Computed values

At the WC level, Cd₂S₃Sn₂Te in Pmmm shows a volume of 24 Å³/atom.
At the PBE+U level, Ba2VGa3O8 in P21 shows a volume of 17 Å³/atom.
At the MACE-MPA-0 (machine-learned potential) level, LuNi₄P₂ in P4₂/mnm ((100)-plane biaxial strain: -0.75%) shows a volume of 13 Å³/atom.
According to r2SCAN, AlAsN₂ in P3m1 has a volume of 14 Å³/atom.